Calculated properties

At the ωB97M(2)//PBE0-D3(BJ) level, the gas-phase reaction Zr(NMe2)4(OH2) → Zr(NMe2)4 + H2O (remark: not checked against measurements) shows a ΔH<sub>diss</sub>(298 K) of the bond of 29.8 kJ mol⁻¹.